Formula & Case & Method & Remark & Result \\
\hline
ZrCl$_4$ on clean NiAl(110) & 1.08 intact molecules per nm² & vdW-DF2 & the same calculation in r2SCAN+rVV10 missed its lab check & adsorption energy (negative if bound) -0.74 eV \\
cleavage of the Ge–Si bond by aqueous F⁻ in the GeH$_3$-SiH$_3$ cluster model of SiGe & with 3 extra explicit water molecules and 1 M etchant, via a direct route with no adduct, other than the lowest route identified & DLPNO-CCSD(T)/CBS//B3LYP-D4 plus ωB97M-V/SMD solvation & this method missed its lab check; ωB97M-V's barriers for Ge and SiGe are far above those from measured etch rates & Gibbs energy barrier at 25 °C (largest rise from the reactants or any minimum reached first) 190.9 kJ/mol \\
gaseous ZrO & name: zirconium monoxide & ωB97M-V//ωB97X-D3(BJ) & a ground state's spin is unsure; spin-contaminated & change in the anion's energy on relaxing from the neutral's geometry -0.04 eV \\
tetragonal Hf$_{0.5}$Zr$_{0.5}$O$_2$ in P42/nmc with La at 12.5% and Si at 6.25% of the cation sites and O vacancies at 3.12% of the O sites for charge neutrality & zero stress, one Hf$_{13}$Zr$_{13}$La$_4$Si$_2$O$_{62}$ special quasirandom structure (SQS) & DFT (LDA) & the same calculation in r2SCAN+rVV10 missed its lab check; the tetragonal cell is distorted, and is tetragonal only on average & energy relative to the polar Pca21 phase -62.7 meV per formula unit \\
gaseous GeCl4(PMe3) & name: tetrachloro(trimethylphosphine)germanium & ωB97M-V//ωB97X-D3(BJ) & - & change in the cation's energy on relaxing from the neutral's geometry (the cation is in loosely held pieces) -2.05 eV; change in the anion's energy on relaxing from the neutral's geometry -1.10 eV \\
elementary step Ta(NH$_3$)F(ad) → TaF(ad) + NH$_3$(ad) on ε-TaN(10$\bar{1}$1) terminated by N atoms & - & rev-vdW-DF2 & this method puts whole depositions too far uphill & reaction energy (each species adsorbed separately) -0.39 eV \\
amorphous InGaZnO$_4$ with a low mass density of 5.53 g cm⁻³ & O atom (neighbours In at 2.11 Å (which has 6 O), In at 2.16 Å (6 O), In at 2.17 Å (6 O), In at 2.21 Å (6 O)), pristine, quenched model 6 & DFT-r2SCAN & not checked against measurements; a learned potential made the glass & initial-state O 1s binding-energy shift (relative to its element's mean in the defect-free film) 0.05 eV \\
a 5-layer stack of BN in Ab Ca Ac Cb Bc stacking & sites lettered from the bottom, anions in capitals & rev-vdW-DF2 with spin-orbit coupling & not checked against measurements & valence band maximum relative to the vacuum above (at 0.93 of the way from Γ to K) -5.918 eV; share of the valence band maximum on layer 1 from the bottom 5 %; share of the valence band maximum on layer 2 from the bottom 46 %; share of the valence band maximum on layer 3 from the bottom 44 %; share of the valence band maximum on layer 4 from the bottom 4 %; share of the valence band maximum on layer 5 from the bottom 1 % \\
Ti substituting for Al at the Σ3 (112)[1-10] symmetric tilt grain boundary in CsCl-type RuAl & 1.15 solute atoms per nm² & DFT-r2SCAN & not checked against measurements & segregation energy from the same sort of site in bulk RuAl (negative if bound) (most stable site) -0.10 eV \\
polar orthorhombic (Pca21) ZrO2 with Ba on 3.12% of the cation sites and compensating vacancies on 1.56% of the O sites & (001) film at -2% biaxial strain, one quasi-random Zr31BaO63 cell & DFT (LDA) & not checked against measurements & mean static permittivity (at fixed strain) 23.6; static permittivity normal to the film (at fixed strain) 26.6; mean optical permittivity 5.48; static permittivity along the long axis a (at fixed strain) 20.2; static permittivity along b (at fixed strain) 24.0; static permittivity along the polar axis c (at fixed strain) 26.6 \\
an interstitial O2 molecule in amorphous In-Zn oxide (In:Zn = 1:3) & at a site beside a void where it rests at charge 0 as a triplet O2 molecule, with O bonded to no metal, and O bonded to Zn at 2.27 Å & DFT-HSE06 & a learned potential made the glass; not checked against measurements, and a related check on crystals missed; one site in one model & transition level below conduction band (0/-1) 0.95 eV \\
dissociation of H from adsorbed SiHOC(CH$_3$)(CHC(CH$_3$)(O)), leaving SiOC(CH$_3$)(CHC(CH$_3$)(O))* with H* also adsorbed, on the Ni/Si-terminated (111) facet of NiSi & - & harmonic transition-state theory on rev-vdW-DF2 & this method missed its lab check on barriers; the surface itself rearranges; the saddle has no imaginary mode on a rigid slab; the saddle is mainly another motion than the bond's breaking & log10 of the backward rate constant in s⁻¹ (300 °C, per site at unit coverages) 4.4 \\
the reaction MoCl4* → MoCl3* + Cl* on Mo(110) precovered with 10.7 Si per nm² & 1.12 nm² cell & harmonic transition-state theory on r2SCAN+rVV10//rev-vdW-DF2 & the same calculation in rev-vdW-DF2 missed its lab check on clean surfaces' barriers; may be too fast, as any rise to the separated fragments isn't counted & log10 of the forward rate constant in s⁻¹ (200 °C) 10.7; log10 of the forward rate constant in s⁻¹ (300 °C) 11.0; log10 of the forward rate constant in s⁻¹ (400 °C) 11.2; log10 of the reaction probability per collision from the gas (300 °C) 0.0 \\
interstitial H near the interface of amorphous HfO2 on amorphous In3GaZn2O8 & 6.2 Å into the amorphous HfO2 from interface 2, bonded to 1 O at charge +1, bonded to 3 Hf at charge -1 & DFT-HSE06 & one site in one model; the H stays a proton, with its electrons on the stack's own atoms; a charge may be bound only by the small cell; this method missed its lab check & effective correlation energy U (charge 0) -4.03 eV \\
dissociative electron attachment to gas-phase HfO(OH)$_2$ forming OH⁻ and HfO(OH) & - & r2SCAN-D4//ωB97X-D3(BJ) & not checked against measurements & thermochemical threshold energy at 0 K 3.42 eV \\
F_O defect in a-In-Ga-Zn-O with a cation ratio of In:Ga:Zn = 10:1:1 & O site originally coordinated by two Ga at 1.86 and 1.87 Å and one Zn at 1.97 Å & HISS & a learned potential made the glass; not checked against measurements; one site in one model & reaction energy of filling the O vacancy (negative if favourable) (from ½F2, charge 0 when empty and +1 when filled, Fermi level at the conduction band minimum) -5.72 eV; reaction energy of filling the O vacancy (negative if favourable) (from ½F2, charge +2 when empty and +1 when filled, Fermi level at the conduction band minimum) -4.25 eV \\
gas-phase dissociation FeCpH(CO)2 → FeCp(CO)2 + H & - & r2SCAN-D4//ωB97X-D3(BJ) & not checked against measurements & bond dissociation energy at 0 K 2.69 eV \\
gas-phase dissociative electron attachment e⁻ + Rh(hfac)(CO)2 → Rh(hfac)(CO)⁻ + CO & hfac: hexafluoroacetylacetonato & B2GP-PLYP-D3(BJ)//ωB97X-D3(BJ) & not checked against measurements & thermochemical threshold energy at 0 K -0.17 eV \\
a-HfO$_2$ with an areal fluorine density of 6.7×10¹⁴ cm⁻² & reaction Hf* + NH3(g) → Hf(NH3)* at a top Hf atom (originally bonded to 5 F and 1 O), 1.19 nm² slab cell & rev-vdW-DF2//r2SCAN+rVV10 & not checked against measurements; a state may be metastable; one patch of a glass that a learned potential made; the surface is metastable, as it has a lower form & reaction energy of the ligand's uptake -1.23 eV \\
dissociation of adsorbed CH$_3$C(CH$_2$)(CH$_3$)NH$_2$ into adsorbed CH$_3$C(CH)(CH$_3$)NH$_2$ and H on Ru(0001) & - & harmonic transition-state theory on rev-vdW-DF2 & this method missed its lab check on barriers & log10 of the forward rate constant in s⁻¹ (200 °C) 10.5; log10 of the forward rate constant in s⁻¹ (300 °C) 11.0; log10 of the forward rate constant in s⁻¹ (400 °C) 11.4; log10 of the backward rate constant in s⁻¹ (300 °C, per site at unit coverages) 6.8 \\
Zn adatom on a free-standing 1H-WS$_2$ monolayer with a nearest-neighbour S divacancy in the top layer & as-landed position, atom supplied from below & r2SCAN+rVV10 & this method missed its lab check & height above the sheet's mid-plane -4.37 Å \\
amorphous-state AlF$_3$ & reaction Al* + 3 F* + 2 HNMe2(g) → Al vacancy + AlF(NMe2)2(g) + 2 HF(g) at a top Al atom (originally bonded to 5 F), 1.39 nm² slab cell & RPBE//r2SCAN+rVV10 & r2SCAN+rVV10 missed its lab check on which materials etch; one site of one small amorphous model & overall reaction energy per atom removed 4.53 eV \\
the gas-phase dissociation Cl2 → Cl + Cl & parent molecule: chlorine & r2SCAN-D4//ωB97X-D3(BJ) & not checked against measurements & bond dissociation energy at 0 K 2.47 eV \\
interstitial H in a stack of amorphous SiO2 between Mo(110) electrodes with 1.8 more O per nm² & 4.9 Å from the electrode's outer plane at interface 1, in the amorphous SiO2, 8.9×10¹³ per cm² & DFT-HSE06 & one site in one model; includes a wider rearrangement of the stack; only one void was searched; not checked against measurements & formation energy at the electrode's Fermi level (against H2 molecules) -1.32 eV \\